Simulation summary

crystal; system; functional; remark; ν̃_harm [cm⁻¹]
a-InGaZnO4 with 6.9 surface OH sites per nm²; "band of the symmetric N-C stretch of CH2 bonded to C and N (mixed with the N-Si stretch of SiH2 bonded to N and O; rock of CH3 bonded to C; the lower in wavenumber of 2 such; one mode per cell) at the reacting site before the step O-SiH2(NEt2)* + H2O → O-SiH2(OH)* + HNEt2 (earlier: SiH2(NEt2)2 binds at O-H and loses NEt2 as HNEt2), 1.2 nm² per periodic cell"; r2SCAN+rVV10; "such values missed their lab check in r2SCAN+rVV10; one small patch, and a learned potential made the glass"; 662